Computed values

HgTaS2 (P-6m2) | HSE06 hybrid DFT | maximum local magnetic moment: 0.33 μB | magnetisation μ_0M: 0.08 T
scandium nitride (Sc2N) (R-3m, no. 166) | r2SCAN meta-GGA | formation energy from the elements: -1.4 eV atom⁻¹
vanadium iron phosphide (VFeP) (F-43m, no. 216) | DFT (PBE) | CBM effective mass: 0.48 m_e
K2TeSe2 (Cmc21, no. 36) | r2SCAN+rVV10 | average volume per atom: 31 Å3/atom
BaSnBrCl3 (P21/m, no. 11) | r2SCAN meta-GGA | r2SCAN electronic dielectric constant: 4.20
Sc3Cd4 intermetallic (R-3, no. 148) | r2SCAN meta-GGA | formation energy from the elements: -0.3 eV atom⁻¹
gallium molybdenum oxide (GaMoO4) (C2/m, no. 12) | r2SCAN+D4 | ρ: 6.16 g/cm^3 | signed distance to the hull of all other phases (positive above): -2 meV per atom
K4SCl2 (R-3m, no. 166) | r2SCAN+rVV10 | ρ: 1.71 g/cm^3 | signed distance to the hull of all other phases (positive above): 82 meV per atom | cohesive energy per atom: 3.11 eV atom⁻¹
gallium lead silicide (Ga6PbSi4) (R-3c, no. 167) | r2SCAN, from the optical spectrum | ħω_p (Drude): 4.99 eV
Mg4Hf3TiRh8 intermetallic (Pm-3m, no. 221) | DFT (PBEsol) | ρ: 10.21 g/cm^3 | electronic density of states at the Fermi level N(E_F): 0.21 per eV per atom
Zr2N2ICl (Pmm2, no. 25) | HSE06 with spin-orbit coupling | calculated band gap: 2.2 eV
potassium iridium cadmium hydride (KIrCdH6) (F-43m, no. 216) | r2SCAN meta-GGA | average volume per atom: 12 Å3/atom
bismuth indium selenide (BiInSe) (R-3m, no. 166) | r2SCAN+rVV10 | formation energy from the elements: -0.4 eV atom⁻¹
RaBiO2Br (I41/amd, no. 141) | r2SCAN+rVV10 | formation energy from the elements: -2.1 eV atom⁻¹
strontium aluminum fluoride (SrAlF5) (I4/m, no. 87) | r2SCAN, of the electrons alone, at long wavelengths | refr. index: 1.439 | birefringence: 0.009
Li2Hg intermetallic (P6/mmm, no. 191) | r2SCAN, for the best-conducting or the mean polarisation | lowest plasmon energy for the electric field along the most conductive direction or averaged over directions: 10.07 eV
Ca3SbAs (R-3, no. 148) | r2SCAN meta-GGA | calculated smallest direct band-gap energy E_g,dir: 1.76 eV
GaSe (C2/m) | r2SCAN+rVV10 | net spin moment: 0.0 Bohr magnetons per atom
potassium sodium zinc oxide (KNaZnO2) (C2/m, no. 12) | r2SCAN meta-GGA | r2SCAN electronic dielectric constant: 3.14
sodium strontium lanthanum bromide (NaSrLaBr6) (P3, no. 143), temperature: 300 | Boltzmann equation in r2SCAN | isotropic average of the lattice thermal conductivity at 300 K at the r2SCAN level: 0.84 W/(m·K) | r2SCAN BTE phonon thermal conductivity κ_ph in the direction of poorest heat conduction at 300 K: 0.72 W/(m·K) | max/min LTC anisotropy at 300 K (DFT-r2SCAN + BTE): 1.49 | mean fractional phonon linewidth at T = 300 K from r²SCAN Boltzmann transport calculations: 5.2 % | Wigner coherence term as a fraction of the total lattice thermal conductivity at 300 K (r2SCAN, Boltzmann transport): 31 %
YbGa3 intermetallic (P63/mmc, no. 194) | r2SCAN meta-GGA | line resistivity at 8 nm linewidth and 300 K (square cross-section, r2SCAN): 22.5 μΩ-cm
lanthanum carbide (LaC8) (P6/mmm, no. 191) | PBEsol, at 300 K with vibrations | vibrationally corrected PBEsol equilibrium volume at 300 K: 11.24 Å3/atom
calcium magnesium gallium nitride (CaMg2GaN3) (R3m, no. 160) | HSE06 hybrid DFT | calculated smallest direct band-gap energy E_g,dir: 2.19 eV
magnesium beryllium phosphide (MgBe2P2) (P-3m1, no. 164) | PBEsol, at 300 K with vibrations | vibrationally corrected PBEsol equilibrium volume at 300 K: 14.29 Å3/atom
MgRh4Ir4 intermetallic (I4/mmm, no. 139) | DFT (PBEsol) | formation energy from the elements: 0.0 eV atom⁻¹
delafossite AgScO2 (R-3m, no. 166) | r2SCAN, of the electrons alone, at long wavelengths | refr. index: 2.318 | birefringence: 0.090
BeAs (Cmcm) | r2SCAN meta-GGA | calculated smallest direct band-gap energy E_g,dir: 0.48 eV
CaHF (F-43m) | r2SCAN, Reuss's bound at 300 K | B_R (300 K, r2SCAN): 59 GPa
SnSiF6 (P1) | r2SCAN meta-GGA | high-frequency dielectric constant: 2.45 | lowest optical phonon frequency ω_opt(Γ): 50 1/cm | maximum phonon frequency ω_max at Γ (with NAC): 839 1/cm | mean infrared-active phonon frequency: 58 1/cm
barium lead tungsten oxide (Ba2PbWO6) (Fm-3m, no. 225) | HSE06 hybrid DFT | net spin moment: 0.0 Bohr magnetons per atom
Li2SrOBr2 (Cmc21, no. 36) | r2SCAN meta-GGA | formation energy from the elements: -2.1 eV atom⁻¹
NaSbO2 (P21/m, no. 11) | HSE06+D3 | average volume per atom: 15 Å3/atom